Simulation summary

Sc-Zn compound ScZn3 (space group P6_3/mmc), (0001)-oriented surface, film 4.4 angstroms in thickness
functional: PET-MAD-S 1.6 (machine-learned potential)
E_surf: 1.3 J/m^2

iridium cobalt nickel silicide (IrCoNiSi6) (space group P3m1), (11-20)-oriented surface, film 7.7 angstroms in thickness
functional: PET-OMat-S (machine-learned potential)
E_surf: 1.3 J/m^2

AlBAs2 (space group R3m), (11-20)-oriented surface, film 9.3 angstroms in thickness
functional: PBE+D3(BJ)
remark: doubtful: it includes the strain energy of another functional's geometry
E_surf: 0.8 J/m^2

TiZrGeSi3 (space group C2), (100)-oriented surface, film 8.7 angstroms in thickness
functional: PET-OMat-S (machine-learned potential)
E_surf: 1.4 J/m^2